Formula & Symmetry & Case & Method & Remark & Result \\
\hline
Er(OH)2Cl & P21/m & - & r2SCAN+rVV10 & without LO-TO splitting & highest-frequency Γ mode without LO–TO splitting 3695 1/cm \\
Bi2Ni4Hf3Sb2 & I-42m & - & r²SCAN & - & one-dimensional rms displacement of Hf atoms at 0 K 0.029 Å; one-dimensional rms displacement of Ni atoms at 0 K 0.040 Å; one-dimensional rms displacement of Bi atoms at 0 K 0.030 Å; one-dimensional rms displacement of Sb atoms at 0 K 0.033 Å \\
CuPt-ordered InAs0.5P0.5 & - & - & r2SCAN with spin–orbit coupling & The undoped crystal's own electrons and holes change the coefficient by 10 μV/K or more up to 10¹⁸ per cm³ at 600 K and up to 10¹⁹ at 900 K, and the second set's often at heavier doping and lower temperature too. Those values, of which some even have their sign reversed, hang on the gap, and on giving electrons and holes the same relaxation time. r2SCAN usually makes a gap too narrow. HSE06 gives these bands a gap of 0.74 eV & intrinsic electrical conductivity divided by the relaxation time at room temperature 0.00012 ×10¹⁸ per Ω m s; intrinsic electrical conductivity divided by the relaxation time at 600 K 0.031 ×10¹⁸ per Ω m s; intrinsic electrical conductivity divided by the relaxation time at 900 K 0.25 ×10¹⁸ per Ω m s \\
BeZnTe2 & P-4m2 & - & r2SCAN with spin–orbit coupling & - & S_undoped(900 K) -120 uV/K \\
HoPtSb & F-43m & at 300 K & r²SCAN & - & median MFP of heat-carrying phonons 26 nm; v_median of heat-carrying phonons 1.8 km s⁻¹; median relaxation time of heat-carrying phonons 14 ps \\
Mn5O9F & P1 & at 600 kelvin & r2SCAN+U+rVV10 & - & lattice component of thermal conductivity (κl) 16 W m⁻¹ K⁻¹; isotopically pure κph 16 W m⁻¹ K⁻¹; κ_lat (grain size 100 nm) 11 W m⁻¹ K⁻¹; thermal diffusivity α (lattice only) 4.4 mm²/s; isochoric volumetric heat capacity 3.52 MJ/(m³ K); specific-heat-weighted anharmonic phonon linewidth in percent of frequency 1.4 \\
NaC2O2 & P21/c & - & r²SCAN & - & mean phonon frequency ⟨ω⟩ for Na atoms 178 1/cm; mean phonon frequency ⟨ω⟩ for C atoms 915 1/cm; mean phonon frequency ⟨ω⟩ for O atoms 464 1/cm \\
LiMgAsO4 & Pnma & - & HSE & - & electronic dielectric constant 2.79; refractive index 1.67; birefringence 0.045; below-bandgap Fresnel reflectance 0.063; electronic polarizability αe 6.73 Å³ per formula unit \\
LaAgGeTe3 & P21/m & - & r2SCAN+rVV10 & - & F_vib including zero-point energy at 50 K 16 meV per atom; F_vib including zero-point energy at 100 K 8 meV per atom; F_vib including zero-point energy at 200 K -23 meV per atom; F_vib including zero-point energy at 298 K -66 meV per atom; F_vib including zero-point energy at 600 K -242 meV per atom; F_vib including zero-point energy at 1000 K -536 meV per atom \\
alpha-Bi2O5Se & - & - & r2SCAN+rVV10 & - & average on-site IFC (Bi) 200 N/m; average on-site IFC (Se) 529 N/m; average on-site IFC (O) 180 N/m \\
Zn3Sb4O6F6 & I-43m & - & r²SCAN & - & theoretical minimum direct band gap with spin-orbit coupling 3.51 eV \\
ordered AgBSe0.5S1.5 & C2 & - & r²SCAN & signs depend on the cell's orientation & electrooptic constant r41 -0.83 pm/V; electrooptic constant r22 -0.07 pm/V \\